Calculations on w-GaN:Fe with Fe at 16.7% of cation sites (fully relaxed Ga₄₀Fe₈N₄₈ supercell, one special quasi-random structure) with r2SCAN (remark: not checked against measurements; an electronic state is unsure) yield a static dielectric constant perpendicular to c at fixed strain of 10.56 and a κ_33 (static, fixed strain) of 11.79.
With r²SCAN+rVV10, we obtain for Li-Ti co-doped wurtzite GaN with 8.33% Li and 16.7% Ti on the cation sites (fully relaxed Ga₃₆Ti₈Li₄N₄₈ supercell, one special quasi-random structure) (remark: not checked against measurements) a static dielectric constant perpendicular to c at fixed strain of 11.03 and a κ_33 (static, fixed strain) of 12.47.
Calculations on Sr-Sn co-doped wurtzite GaN with 8.33% Sr and 8.33% Sn on the cation sites (fully relaxed Ga₄₀Sr₄Sn₄N₄₈ supercell, one special quasi-random structure) with HSE06 (remark: not checked against measurements) yield a static dielectric constant perpendicular to c at fixed strain of 10.23 and a κ_33 (static, fixed strain) of 11.56.
Calculations on wurtzite GaN with Ca on 16.7% of the cation sites and Zr on 16.7% of the cation sites ((0001) film at 0% biaxial strain, one quasi-random Ga32Ca8Zr8N48 cell) with r²SCAN+rVV10 (remark: not checked against measurements) yield a static dielectric constant perpendicular to c at fixed strain of 11.59 and a κ_33 (static, fixed strain) of 14.35.
With LDA, we obtain for Hf,C-codoped wurtzite Al₀.₆₇Sc₀.₃₃N with 8.33% of the cation sites occupied by Hf and 8.33% of the anion sites by C (fully relaxed Al₂₈Sc₁₆Hf₄C₄N₄₄ supercell, one special quasi-random structure) a static dielectric constant perpendicular to c at fixed strain of 10.77 and a κ_33 (static, fixed strain) of 18.16.
Calculations on wurtzite ZnS with Mg on 50% of the cation sites (stress-free, one quasi-random Zn24Mg24S48 cell) with HSE06 (remark: not checked against measurements) yield a static dielectric constant perpendicular to c at fixed strain of 7.20, a κ_33 (static, fixed strain) of 7.70, a high-frequency dielectric constant perpendicular to the c axis of 4.35 and an ε_zz^∞ (z ∥ c) of 4.43.